| formula | space group | case | functional | remark | result |
|---|---|---|---|---|---|
| W | Im-3m | Al-O pair (Al on W's site and interstitial O), 108-site supercell, 1.76 Å apart, sharing no host neighbours, O beside 5 W | r2SCAN | not checked against measurements; the interaction reaches far, so further shells and periodic images may matter | binding energy (positive for attraction) 1.541 eV |
| ruthenium (Ru) | P63/mmc, hexagonal | C-Cl pair, with C interstitial and Cl substituting off-center for Ru,, pair at 4.78 Å in a cell of 96 lattice sites, no bridging host atoms, 6 Ru in the first shell of C, 3 in that of Cl | RPBE on rescaled r²SCAN geometries | not checked against measurements; may include binding to the vacancy beside Cl; the interaction reaches far, so further shells and periodic images may matter | binding energy (positive for attraction) 0.085 eV |
| molybdenum (Mo) | Im-3m, cubic | defect pair of interstitial hydrogen and off-center fluorine substituting for molybdenum, pair at 2.13 Å in a cell of 108 lattice sites, no bridging host atoms, 5 Mo in the first shell of F, 3 in that of H | PBEsol on rescaled r²SCAN geometries | not checked against measurements; may include binding to the vacancy beside F; the interaction reaches far, so further shells and periodic images may matter | binding energy (positive for attraction) 0.917 eV |
| ruthenium aluminide (RuAl) | Pm-3m, cubic | Ti–Ti solute pair (both atoms on Al lattice sites), CsCl-type structure, 108-site supercell | r2SCAN | not checked against measurements | maximum binding energy among the configurations examined (attraction positive) -0.033 eV |
| single Pt atom on unsupported pristine trigonal-prismatic (1H) monolayer WSe2 at 4% equibiaxial tensile strain | - | - | HSE06+rVV10 on r²SCAN+rVV10 geometries | the same calculation in r2SCAN+rVV10 missed its lab check | E_bind at the most favourable binding site, free-atom reference, positive when bound 3.05 eV |
| cobalt (Co) | Fm-3m, cubic | Ti–Ti solute pair (both atoms on Co lattice sites), 108 sites, pair separation 2.70 Å, site-to-site distance 2.48 Å, 4 host atoms adjacent to both, ferromagnetic (parallel) spins | PBEsol on rescaled r²SCAN geometries | the same calculation in r2SCAN missed its lab check on indium's pairs in Cu and Ag | binding energy (positive for attraction) -0.304 eV |
| one C atom on free-standing pristine monolayer h-BN | - | - | HSE06-D3(BJ) on r²SCAN+rVV10 geometries | barely checked against measurements; a lower state that displaces an atom of the sheet isn't counted | E_ads at the preferred site (vs. isolated atom, > 0 if bound) 1.00 eV |
| single Ca atom on Se-deficient freestanding monolayer InSe, one Se atom removed from the top surface | - | - | RPBE on r²SCAN+rVV10 geometries | the same calculation in r2SCAN+rVV10 missed its lab check; a lower state that displaces an atom of the sheet isn't counted | E_bind at the most favourable binding site, free-atom reference, positive when bound 2.44 eV; ΔE_min (ref. adatom on pristine sheet) -1.50 eV |